At the r2SCAN level, Ni replacing Co at the Σ11 (113)[1-10] STGB in fluorite-structure CoSi$_2$ (segregation site: most open Co, boundary area per solute atom = 0.94 nm²) (remark: not checked against measurements) shows an energy of the segregated solute minus that of the solute on a substitutional site in bulk CoSi$_2$ of 0.31 eV.